Calculated properties

According to PBE0-D3(BJ)//ωB97X-D3(BJ), the gas-phase dissociative electron attachment e⁻ + Zr(OMe)4(PH3) → Zr(OMe)3(PH3) + OCH3⁻ (remark: not checked against measurements) has a thermodynamic threshold (T = 0 K) of 3.14 eV.